Within harmonic transition-state theory on rev-vdW-DF2, the reaction Ni(tmeda)* → Ni(CH3N(CH2)CH2CH2N(CH3)CH3)* + H* on Al/Ni-terminated NiAl(110) (tmeda: tetramethylethylenediamine) (remark: this method missed its lab check on barriers; the barrier may be too low, as DFT didn't follow the whole path) is found to have a log10 of the forward rate constant in s⁻¹ (200 °C) of 4.7, a log10 of the forward rate constant in s⁻¹ (300 °C) of 6.2, a log10 of the forward rate constant in s⁻¹ (400 °C) of 7.2 and a log10 of the backward rate constant in s⁻¹ (300 °C, per site at unit coverages) of 9.4.
Within r²SCAN, a Zn atom (bonded to 4 O; 3.52 Å from the defect) at an O vacancy holding one H (charge -1; as H on metal; the missing O was bonded to 1 In and 2 Ga; nearest metals Ga at 2.0 Å, In at 2.1 Å, Ga at 2.2 Å, Ga at 2.6 Å and Ga at 3.4 Å) in amorphous mixed oxide of indium, gallium and zinc in the atomic proportions 2:3:1 (remark: not checked against measurements; a learned potential made the glass; it may ionize in a larger cell; metals trap two of the electrons, and in HSE06 such forms are almost never as stable as charge +1; without the cell's charged background, about 0.2 eV higher per unit of positive charge; with the core hole its sign may differ) is found to have an initial-state Zn 1s binding-energy shift (relative to its element's mean in the defect-free film) of 0.04 eV and an initial-state Zn 1s binding-energy shift (relative to the same atom without the defect) of 0.12 eV.
Substitutional C on the O site in wurtzite zinc oxide in P63mc was studied in HSE06 (remark: a further charge may be stable), where its highest stable charge equals 4 e and its lowest stable charge equals -1 e.
the gas-phase dissociative ionization e⁻ + SnCl(NH2)2 → Sn(NH2)2⁺ + Cl + 2 e⁻ was studied in CCSD(T)//ωB97X-D3(BJ) (remark: not checked against measurements), where its thermochemical threshold energy at 0 K equals 10.53 eV.
a single Mo adatom on Ir(110) was studied in RPBE (remark: the same calculation in r2SCAN+rVV10 missed its lab check on metal adatoms), where its adsorption energy from the free atom (negative if bound) equals -5.491 eV.
An O atom (bonded to 1 In and 2 Ga; 2.90 Å from the defect) at an O vacancy (charge +2; the missing O was bonded to 2 In and 1 Ga; nearest metals In at 2.2 Å, Ga at 2.3 Å, In at 2.4 Å, In at 3.3 Å and Ga at 3.6 Å) in low-density amorphous InGaZnO4 (5.53 g/cm³) was studied in HSE06 on r2SCAN geometries (remark: such values missed their lab check; a learned potential made the glass), where its quadrupole coupling C_Q of ¹⁷O equals 6.04 MHz.
The reaction BCl3 → BCl2* + Cl* on Si(100) (2×1) reconstructed surface with every dimer atom capped by one H (1.18 nm² of surface per supercell) was studied in rev-vdW-DF2//r2SCAN+rVV10 (remark: not checked against measurements), where its reaction energy (from the separated reactants to the adsorbed products, with the surface annealed) equals -0.17 eV.
the (20-21) twin grain boundary in WC-structured TaN was studied in PBEsol + Landauer transport (remark: the same calculation in r2SCAN missed its lab check on pure metals' clean boundaries; a lower structure may exist; sensitive to the cell, as the crystal has few channels), where its specific resistance equals 52.6 fΩ m², its mean electron reflection probability equals 69.7 % and its Landauer conductance per area equals 0.01325 ×10¹⁵ S/m².
Within PBE0-D3(BJ)//ωB97X-D3(BJ), the homogeneous gas reaction in which MoOF4 and AlH3 swap ligands to yield MoH(O)F3 and AlH2F (remark: not checked against measurements) is found to have a transition-state enthalpy at 298 K (relative to the separated reactants, singlet path, step 2 of 2) of -112.0 kJ/mol.
a free-standing HfO2 slab (parent phase: non-polar orthorhombic Pbcn, orientation: (101), cation layers: 5) (indices in the a, b, c = 4.9, 5.7, 5.2 Å setting, adsorbate-free) was studied in r2SCAN+rVV10 (remark: not checked against measurements), where its spacing between cation layers 1 and 2 (counted from the surface, mean of both faces) equals 1.458 Å and its spacing between cation layers 2 and 3 (counted from the surface, mean of both faces) equals 1.926 Å.
Within RPBE-D3//r2SCAN+rVV10, Hf(NEtMe)4 adsorbed on amorphous SiO2 with 4.1 F per nm² (coverage 0.69 per nm², intact) (remark: not checked against measurements; one small patch, and a learned potential made the glass; the surface is metastable, as it has a lower form) is found to have an adsorption energy (negative if bound) of -1.01 eV.
Within scalar-relativistic Hartree-Fock, a free pair of neutral manganese and tungsten atoms (lowest state identified, atoms colliding head-on, vs. initial relative kinetic energy) (remark: not checked against measurements; lacks spin-orbit coupling, which matters here) is found to have a distance of closest approach (at 10 eV) of 1.653 Å, a distance of closest approach (at 30 eV) of 1.330 Å and a distance of closest approach (at 100 eV) of 1.055 Å.
The reaction O-Zr(C5H5)(NMe2)2* + O → O-Zr(C5H5)(NMe2)(NMeCH2)* + OH (hydrogen abstraction by a radical; following O-H* + ZrCp(NMe2)3 → O-Zr(C5H5)(NMe2)2* + HNMe2; the grafted Zr is bonded to two O of the surface) on hydroxylated ZrO2 (monoclinic) (-111), 4.5 bridging OH/nm^2 (slab model with a 1.33 nm² lateral cell) was studied in rev-vdW-DF2//r2SCAN+rVV10 (remark: not checked against measurements), where its reaction energy (from the separated reactants to the separated products) equals -1.10 eV.
Substitutional Zr on the Si site in zinc-blende Ge0.5Si0.5 (ordered approximant, 1e20 defects/cc, charge state 0, Zr in its relaxed off-site position) was studied in HSE06 (partly with r2SCAN force constants) + T-matrix and Boltzmann transport (remark: the same calculation in r2SCAN missed its lab check; from a small supercell, whose images affect the defect strongly; the real, disordered material conducts heat much less well), where its lattice thermal conductivity at 200 K equals 50.0 W/(m K), its lattice thermal conductivity at 400 K equals 29.9 W/(m K) and its lattice thermal conductivity at 600 K equals 23.1 W/(m K).
Within RPBE//rev-vdW-DF2, *C2H2 + *O → *CHC + *OH on Cu(111) is found to have an activation barrier from the separately adsorbed reactants of 1.14 eV.
Within detailed balance with unit sticking on r2SCAN+rVV10//rev-vdW-DF2, H2 on Ru(0001) (remark: the same calculation in rev-vdW-DF2 missed its lab check on binding energies) is found to have a log10 of the desorption rate constant in s⁻¹ (200 °C) of 7.3, a log10 of the desorption rate constant in s⁻¹ (300 °C) of 8.5 and a log10 of the desorption rate constant in s⁻¹ (400 °C) of 9.3.